Calculated properties

Rb2TeSe4 (C2/m) | GGA-PBEsol | mean separation ⟨d⟩ between rubidium and its 10 closest neighbors: 3.581 Å